[harmonic transition-state theory on optB88-vdW//rev-vdW-DF2] dmpd (2,4-dimethylpentadienyl) H-loss step Ru(dmpd)2* → Ru(CH3C(CH)CHC(CH2)CH3)(dmpd)* + H* on Ru(0001) precovered with 7.5 CO per nm², 1.59 nm² cell, dmpd: 2,4-dimethylpentadienyl (remark: the same calculation in rev-vdW-DF2 missed its lab check on clean surfaces' barriers; any barrier to entering the layer is left out; may be too fast, as any rise to the separated fragments isn't counted): log10 of the reaction probability per collision from the gas (300 °C, if the layer doesn't block it) = -0.1